Computed values

Task: estimate the DD-r2SCAN result for Bi<sub>Si</sub>–N<sub>i</sub> in diamond cubic Si (net spin 0 μB at charge +2 and 1 μB at charge +1) (remark: other motions may carry the capture; such barriers missed their lab check, and real ones can be far lower).
Answer: non-radiative electron-capture barrier by Marcus theory, starting from charge state +2 1.37 eV

Task: estimate the HSE06 hybrid DFT result for V_N near the Si<sub>3</sub>N<sub>4</sub>/Al<sub>0.25</sub>Ga<sub>0.75</sub>N interface on the polar faces of Al<sub>0.25</sub>Ga<sub>0.75</sub>N (3.9 Å into the Al0.25Ga0.75N from interface 1, the metal face, (0001), of Al0.25Ga0.75N against Si3N4, at a site bonded to 4 Ga, Fermi level at the VBM of Al0.25Ga0.75N, against N2 molecules) (remark: one site in one model; not checked against measurements).
Answer: defect formation energy E<sub>f</sub> for q = +3 -0.46 eV, defect formation energy E<sub>f</sub> for q = +2 0.23 eV, defect formation energy E<sub>f</sub> for q = +1 0.81 eV, defect formation energy E<sub>f</sub> for q = 0 3.83 eV and defect formation energy E<sub>f</sub> for q = -1 7.11 eV

Task: estimate the rev-vdW-DF2 result for OH adsorbed on Si-terminated Mo<sub>3</sub>Si(110) with 17.7 × 10¹⁴ atoms/cm² of predeposited Si (1.35 nm² cell) (remark: the search may have missed a lower arrangement of the layer).
Answer: d<sub>min</sub>(O–Si), adsorbate O to surface Si 1.65 Å and adsorbate O–H bond length 0.98 Å

Q: What does HSE06 on r2SCAN+rVV10 geometries give for a bilayer of WSiGeN4 (N-Si-N-W-N-Ge-N from the bottom) on WSiGeN4 (N-Ge-N-W-N-Si-N from the bottom) in AbBcBbA BaAcAaB stacking (sites lettered from the bottom, anions in capitals) (remark: not checked against measurements)?
A: The calculated VBM–CBM gap is 2.2 eV.

Task: estimate the DD-PBE0 on HSE06 geometries result for S on O's site next to a vacancy of Zn in wurtzite ZnO (P63mc) (charge -1, spin 1/2, about Cs symmetry, nucleus: O with 4 Zn at 1.96 to 1.99 Å, 3.59 Å from the atom with the most spin, mean of 2 alike) (remark: this charge is never the stable one).
Answer: isotropic hyperfine interaction with the oxygen-17 nucleus -4.21 MHz, anisotropic part b of the ¹⁷O hyperfine interaction (A∥ = a<sub>iso</sub> + 2b) -3.92 MHz, ¹⁷O quadrupole coupling constant -0.47 MHz and local spin population from Voronoi analysis 0.022 electrons

Task: estimate the LAK on r2SCAN geometries result for an O atom (bonded to 3 In and 1 Zn; 2.96 Å from the defect) at an O vacancy (charge 0; the missing O was bonded to 3 In and 2 Zn; nearest metals In at 1.5 Å, In at 2.3 Å, In at 2.4 Å, Zn at 2.4 Å and Zn at 2.5 Å) in amorphous 4:1:1 indium-gallium-zinc oxide (remark: such values missed their lab check; a learned potential made the glass).
Answer: NQCC C_Q for ¹⁷O -1.84 MHz

Q: What does DD-PBE0 on HSE06 geometries give for Co<sub>Ge</sub> in Ge-I (at the measured lattice, charge -1, spin 1, about C3v symmetry) (remark: a mean over unlike nuclei or directions; sensitive to the k-mesh)?
A: The N↑ − N↓ summed over all Co atoms is 1.71 electrons and the N↑ − N↓ summed over all Ge atoms is 0.29 electrons.

Task: estimate the r2SCAN+rVV10 result for Br/CoSi<sub>2</sub>(111) (Si-Co-Si trilayer termination) at 0.9 Br nm⁻², from the clean surface (1.10 nm² cell) (remark: from a provisional projection).
Answer: average Co-Si back-bond ICOHP before surface modification (bonds that stay intact, surface Co that receives 1 added Br) -2.06 eV and ICOHP_avg,after of retained Co–Si back bonds for surface Co coordinated by 1 added Br -1.81 eV

Q: What does r2SCAN+rVV10 on rev-vdW-DF2 geometries give for an ordered monolayer of the aminosilane C15H33NSi (O-H* + R-SiMe2(NMe2) → O-SiMe2R* + HNMe2, R = undec-10-enyl) on 4H-SiC(0001), with one OH on each top Si atom (3.05 molecules per nm², 1 per cell) (remark: this kind of calculation missed its lab check; on the hexagonally stacked one of this polytype's two terraces; such changes were mostly too negative; the uncoated slab has two close forms, which differ in work function; the reference surface relaxed to a lower form)?
A: The WF shift vs. uncoated substrate (flat-band vacuum-level step) is 0.04 eV.

Task: estimate the LC-ωPBE-D3(BJ)/SMD//B3LYP-D4 with no outer waters result for the aqueous conversion of [TiO(C2H4O2)2(H2O)3]²⁺ (distorted octahedral, singlet, ligand bound by 2 carboxyl O, protonated at carboxyl O ×2) to [Ti(C2H3O2)(C2H4O2)(OH)(H2O)3]²⁺ (octahedral, singlet, ligand bound by 2 carboxyl O, protonated at carboxyl O) (balanced by liquid water; ligand, in any protonation state: acetate) (remark: not checked against measurements).
Answer: standard Gibbs energy change at 25 °C 19.9 kJ/mol

Task: estimate the r2SCAN meta-GGA result for O<sub>i</sub> diffusion in Ta<sub>4</sub>N<sub>5</sub> (I4/m) (at the highest saddle for diffusion along [001], O next to 1 N, host N displaced off the lattice sites).
Answer: shortest oxygen-nitrogen distance 1.36 Å, O–vacancy distance (vacancy on the nearest ideal N site) 0.75 Å and jump length λ of the oxygen atom 1.09 Å

Q: What does r2SCAN meta-GGA give for an O atom (bonded to 1 Ga and 2 Zn; 2.75 Å from the defect) at an O vacancy (charge +2; the missing O was bonded to 4 Zn; nearest metals Zn at 2.3 Å, Zn at 2.4 Å, Zn at 2.6 Å, Zn at 3.3 Å and Zn at 3.4 Å) in amorphous Ga-Zn oxide (Ga:Zn = 1:5) (remark: not checked against measurements; a learned potential made the glass; without the cell's charged background, about 0.2 eV higher per unit of positive charge; with the core hole its sign may differ)?
A: The initial-state O 1s core-level binding energy shift relative to the O average in the defect-free film is -0.12 eV and the O 1s binding energy shift in the initial-state approximation, relative to the same atom without the defect is 0.22 eV.

Q: What does HISS give for Ge on Si's site near the interface of pseudomorphic Si0.75Ge0.25 on Si(001) (2.0 Å into the Si from interface 1, at a site bonded to 4 Si) (remark: one site in one model; shallow levels aren't counted)?
A: The stable charge state across the Si<sub>0.75</sub>Ge<sub>0.25</sub> band gap is 0.00 e.

Task: estimate the r2SCAN ΔSCF on r2SCAN+rVV10 geometries result for an N atom (in C5H16NSi2; bonded to H and 2 Si, and to Al of the surface) of reacted SiMe3(NHSiMe3) (split into C5H16NSi2 (on Al and N) and CH3 (on Al)) on AlN(10-10) (clean surface) (coverage 0.59 per nm²) (remark: its lab check passed, but had no case like this; other products may be lower).
Answer: N 1s BE (vs. E<sub>vac</sub> of the adsorbate-free surface, one-point calibration to experiment) 403.98 eV, N 1s binding energy shift relative to the substrate peak 2.87 eV, initial-state term of ΔE<sub>B</sub>(N 1s) relative to the substrate line 2.20 eV and final-state (screening) contribution to the N 1s binding energy shift from the substrate line 0.67 eV

Task: estimate the RPBE on rescaled PBEsol geometries result for a (110) slab of Rh (Fm-3m) (unreconstructed) (remark: not checked against measurements).
Answer: surface energy γ 2.1 J/m2

Q: What does r2SCAN meta-GGA give for As<sub>O</sub> in cubic In<sub>2</sub>O<sub>3</sub> (net spin 1 μB at charge +2 and 0 μB at charge +1) (remark: it has rearranged away from the named sites; one charge is never the lowest (negative U); such values missed their lab check)?
A: The E<sub>rel</sub> (q = +2, from the q = +1 geometry) is 0.65 eV, the Huang–Rhys factor S for relaxation in charge state +2 from the geometry of charge state +1 is 21, the effective mode energy in charge state +2, one-dimensional +2/+1 configuration coordinate is 24 meV, the E<sub>rel</sub> (q = +1, from the q = +2 geometry) is 0.71 eV, the Huang–Rhys factor S for relaxation in charge state +1 from the geometry of charge state +2 is 22 and the effective mode energy in charge state +1, one-dimensional +2/+1 configuration coordinate is 26 meV.

Q: What does RPBE ΔSCF on r2SCAN+rVV10 geometries give for an O atom (bonded to S) of intact adsorbed SOCl2 on Ir(111)-(2×2) with 0.25 ML of O in fcc sites (coverage 0.98 per nm²) (remark: at best metastable, as a reacted form is lower)?
A: The BE(O 1s) relative to the Fermi edge with single-line experimental calibration is 530.74 eV.

Task: estimate the HSE06 hybrid DFT result for F on O's site next to Li on Ga's site in β-Ga2O3 (C2/m) (charge 0, spin 1/2, on the Ga site with 4 O at a mean 1.84 Å and the O site with 3 Ga at a mean 1.91 Å, about C1 symmetry, nucleus: Ga with 4 O at 1.82 to 1.86 Å, 3.31 Å from the atom with the most spin) (remark: the isotropic part lacks core polarization).
Answer: gallium-69 contact hyperfine constant -14.9 MHz and dipolar hyperfine coupling T(⁶⁹Ga) (A∥ = A<sub>iso</sub> + 2T) 0.48 MHz

Task: estimate the HSE06 hybrid DFT result for polar orthorhombic (Pca21) Hf0.5Zr0.5O2 with Gd on 12.5% of the cation sites and F on 6.25% of the anion sites (stress-free, one quasi-random Hf14Zr14Gd4O60F4 cell) (remark: not checked against measurements; 4f levels left out).
Answer: calculated VBM–CBM gap (counting any defect levels) 5.7 eV

Task: estimate the LAK + Landauer transport result for Zn substituting for Al at the (211) twin boundary in θ-CuAl2 (2.71 solute atoms per nm²) (remark: the same calculation in r2SCAN missed its lab check on pure metals' clean boundaries; may include another fault beside the boundary; may not be converged).
Answer: segregation-induced change in GB specific resistance 0.079 fΩ m², area-specific resistance 1.03 fΩ m², average electron reflection coefficient 48.9 % and G/A (Landauer) 0.4765 ×10¹⁵ S/m²

Task: estimate the RPBE ΔSCF on r2SCAN+rVV10 geometries result for a Cl atom (in Cl3Si; bonded to Si, and to Co of the surface; one of 2 alike) of the adsorbed product of the step SiCl4 → SiCl3* + Cl* on pristine Co(0001) (coverage 1.19 per nm²) (remark: its lab check passed, but had no case like this; the product may have lower forms).
Answer: BE(Cl 2p3/2) relative to the Fermi edge with single-line experimental calibration 198.94 eV

Task: estimate the r2SCAN on HSE06 geometries result for Ba<sub>Hf</sub>–V<sub>O</sub> in monoclinic HfO<sub>2</sub> (P2<sub>1</sub>/c) (charge +1, spin 1/2, on the O site with 3 Hf at a mean 2.08 Å, about C1 symmetry, nucleus: Hf with 7 O at 2.05 to 2.19 Å, 2.07 Å from the atom with the most spin) (remark: this charge is never the stable one; the isotropic part lacks core polarization).
Answer: Hf-177 isotropic HFCC -24.2 MHz and ¹⁷⁷Hf anisotropic hyperfine parameter b (A∥ = a + 2b) 0.55 MHz

Task: estimate the optB86b-vdW on r2SCAN geometries result for Fe migration by the vacancy mechanism in VN (P-6m2) (on V's site, paired with a vacancy of V).
Answer: magnetic moment of Fe in the lowest-energy state 2.04 μ_B

Q: What does r2SCAN+rVV10 give for the reaction La* + 3 HCl(g) + TMEDA(g) → La vacancy holding 3 H + LaCl3(TMEDA)(g) (TMEDA = tetramethylethylenediamine) at a top La atom (originally bonded to 6 O) on pristine (0001) facet of h-La<sub>2</sub>O<sub>3</sub> (1.20 nm² cell) (remark: not checked against measurements)?
A: The energy of the overall reaction per atom removed is -3.23 eV.